{"compound": "amorphous SiO2 surface with OH at an areal density of 4.1 nm⁻²", "system": "Si atom (in F2Si; bonded to 2 F, and to O and Si of the surface) of reacted SiF2 (inserted into a surface Si-O bond), coverage = 0.69/nm2", "method": "HSE06 ΔSCF on r2SCAN+rVV10 geometries", "remark": "its lab check passed, but had no case like this; one small patch, and a learned potential made the glass; the surface is metastable, as it has a lower form; other products may be lower", "Si 2p3/2 core-electron binding energy (CEBE) from the adsorbate-free substrate's vacuum level on a scale anchored to one measured line [eV]": 108.63, "E_B(Si 2p3/2) − E_B(substrate Si 2p3/2) [eV]": -0.28}
{"compound": "Cl/Si(100)-(2×1) (1 ML, one Cl per dimer atom)", "system": "surface Si atom (bonded to Cl and 2 Si, and to O of the adsorbate; 1.9 Å below the adsorbate-free surface's top heavy atom) beside reacted MeCHO (inserted into a surface Si-Si bond), coverage = 0.85/nm2", "method": "PBEsol ΔSCF on r2SCAN+rVV10 geometries", "remark": "other products may be lower", "Si 2p3/2 core-electron binding energy (CEBE) from the adsorbate-free substrate's vacuum level on a scale anchored to one measured line [eV]": 106.33, "E_B(Si 2p3/2) − E_B(substrate Si 2p3/2) [eV]": 1.32}